DFT results

BEEF-vdW on rev-vdW-DF2 geometries gives an ordered monolayer of the thiol C11H24S (R-SH → RS* + H*, R = undecyl, H* on a surface anion) on bare rutile TiO2(110) (5.23 molecules per nm², 2 per cell) (remark: this kind of calculation missed its lab check; sensitive to the slab's thickness; such changes were mostly too negative; not every molecule is bonded to the surface; protons moved, so the layer isn't quite the equation's product) a work function change upon coating (vacuum level shift, no band bending) of -0.91 eV.